Calculated properties

DD-RSH-CAM gives F_O in Ba5FO12V3 apatite (lattice site 12i, frac. coords [0.09, 0.35, 0.58]) a charge-state transition level (1+/0) referenced to the VBM of 3.97 eV and a charge-state transition level (1+/0) under the CBM of 3.95 eV.

r²SCAN+rVV10 predicts that the (11-1) face of AgInSeTe (Cc) (outermost layer Ag, subsurface Se and Ag, from the bulk band edges) has a conduction band minimum below the vacuum level of 4.86 eV.

r2SCAN meta-GGA predicts that V_Cr^× in B6Cr2Pr (Immm) (under chromium-rich conditions) has an energy of formation of 2.73 eV.

r²SCAN with HSE06 band edges gives Nd_Ti in GeO4Ti (Cmmm) (in the growth regime where the defect forms most readily) a formation energy (charge +1, Fermi level at VBM) of 4.41 eV and a formation energy (charge -1, Fermi level at VBM) of 5.48 eV.

r2SCAN meta-GGA predicts that electron self-trapping in Mo2N7Sr5 (P-1) has a trapping energy E_trap of 0.13 eV, a depth of the level below the bottom of the conduction band of 0.58 eV and a lattice distortion energy of 0.45 eV.

r2SCAN meta-GGA gives the (0001) face of SrRuO3 (SRO) (R-3c) (outermost layer half a plane of Ru, subsurface SrO3) a directionally averaged tensile surface stress of -0.6 N/m.

r2SCAN meta-GGA gives the (001) face of As2Cu (P21/c) (outermost layer CuAs, subsurface As, from the bulk band edges) a valence band maximum below the vacuum level of 4.91 eV.

HSE06 hybrid DFT predicts that the (001) face of BiLa3O7 (Cmcm) (outermost layer half a plane of LaBi, subsurface 2 O, from the bulk band edges) has a valence band maximum below the vacuum level of 5.98 eV.

HSE06 hybrid DFT gives the (110) face of O12ScY7 (C2/c) (outermost layer YO2, subsurface Sc2O2, from the bulk band edges) a conduction band minimum below the vacuum level of 0.79 eV.

HSE06 hybrid DFT predicts that the (110) face of α-stannous fluoride (C2/c) (outermost layer Sn, subsurface F and SnF3, from the bulk band edges) has a valence band maximum below the vacuum level of 5.92 eV.

r2SCAN meta-GGA predicts that the (001) face of CaFe2P2 (I4/mmm) (outermost layer half a plane of Ca, subsurface P) has an E_vac − EF of 1.65 eV.

HSE06 hybrid DFT predicts that interstitial H in Bi2Se2S (R3m) has a charge-state transition level (1+/0) referenced to the VBM of 1.11 eV and a charge-state transition level (1+/0) under the CBM of 0.00 eV.

r2SCAN meta-GGA predicts that the (001) face of Co2Ge2Y (I4/mmm) (outermost layer Y, subsurface Ge) has an E_vac − EF of 2.72 eV.

HSE06 hybrid DFT gives the (20-1) face of Ag2Al2SSe3 (C2) (outermost layer Se, subsurface Al, from the bulk band edges) a conduction band minimum below the vacuum level of 4.07 eV.

r2SCAN meta-GGA predicts that the (0001) face of CaCrO6Te (P-31c) (outermost layer half a plane of Ca, subsurface 3 O) has an occupied surface-state energy relative to the VBM of 0.32 eV and a directionally averaged tensile surface stress of -1.6 N/m.

r²SCAN with HSE06 band edges gives V_Ge in AlCuGeS4 (I-4) (remark: further charges may be stable) a charge-state transition level (1+/0) referenced to the VBM of 0.61 eV, a charge-state transition level (1+/0) under the CBM of 2.36 eV, a charge-state transition level (0/1−) referenced to the VBM of 2.01 eV, a charge-state transition level (0/1−) under the CBM of 0.96 eV, a charge-state transition level (1−/2−) referenced to the VBM of 2.17 eV and a charge-state transition level (1−/2−) under the CBM of 0.80 eV.